DFT results

compound  case  functional  remark  ¹⁷O quadrupole coupling C_Q (eQV_zz/h) [MHz]
a-Ga2O3  O atom (bonded to 3 Ga; 3.10 Å from the defect) at an O vacancy holding one H (charge +1; as H on metal; the missing O was bonded to 3 Ga; nearest metals Ga at 1.9 Å, Ga at 1.9 Å, Ga at 2.2 Å, Ga at 3.2 Å and Ga at 3.4 Å)  LAK on r²SCAN geometries  such values missed their lab check; a learned potential made the glass  4.92